monoclinic VAcO4 in P21/c | r2SCAN+U | ΔE_f: -3.25 eV/atom
tetragonal Bi2Au5Sr10Sb3 in I4/mmm | r2SCAN+rVV10 | ΔE_f: -1.02 eV/atom
triclinic B5P5H20F4 in P1 | r²SCAN | ΔE_f: -0.60 eV/atom
tetragonal V2Ti3AlN3 in P4/mmm | r²SCAN | ΔE_f: -1.35 eV/atom
orthorhombic Ti2Ac2O7 in Cmc21 | r²SCAN | ΔE_f: -3.64 eV/atom
BeS3 in I-43m | HSE06 | ΔE_f: -0.45 eV/atom
delafossite AgLuO2 in R-3m | r²SCAN | ΔE_f: -2.47 eV/atom
monoclinic Ir2SnSrO6 in C2/m | HSE06 | ΔE_f: -1.44 eV/atom
V2O4F in C2/m | r2SCAN+U+rVV10 | ΔE_f: -2.32 eV/atom
monoclinic NiCl2O6 in P21/c | r2SCAN+U | ΔE_f: -0.29 eV/atom
monoclinic WSnO4 in P21/m | r2SCAN+rVV10 | ΔE_f: -1.98 eV/atom [observed: WSnO4 (phase not stated): formation enthalpy = -1163 kJ/mol, or -2.009 eV/atom (298 K)]
stannite GaZn2CuS4 | r²SCAN | ΔE_f: -0.84 eV/atom